{"formula": "Ge(100)-(2×1), with one H on each dimer atom, after adsorbing 4.7 HCl per nm²", "case": "1.28 nm² cell", "xc": "r²SCAN+rVV10", "remark": "a rebuilt layer, which a real surface needn't reach; from a provisional projection", "mean Cl-Ge ICOHP for added Cl bonded to 1 Ge [eV]": -6.13, "mean ICOBI per Cl–Ge bond, added Cl with 1 Ge neighbours": 0.86}